Computed values

fluorinated ZnO(10$\bar{1}$0) (wurtzite) with F at 11.9 per nm², B atom (in B2H6; bonded to 4 H) of reacted B2H6 (rearranged), adsorbed at an areal density of 0.75/nm² by r2SCAN on r2SCAN+rVV10 geometries (remark: the surface is metastable, as it has a lower form; other products may be lower) -> Bader effective charge of boron in the ground state 1.78 e, net Bader charge of the core-ionized boron atom, core-hole charge included 0.03 e, number of electrons gained by the adsorbate on core-hole formation from Bader analysis, which overestimates the charge transfer 0.27